First-principles data

Q: What does HSE06@PBE give for Lu2Ge2O5 (P-3m1)?
A: The calculated electronic band gap is 1.63 eV.

Q: What does PBE+D3 give for InGaO3 (Cm, monoclinic)?
A: The calculated electronic band gap is 1.01 eV.
In experiments on InGaO3 (β-Ga2O3 type, C2/m), the band gap is 3.3 eV (approximate).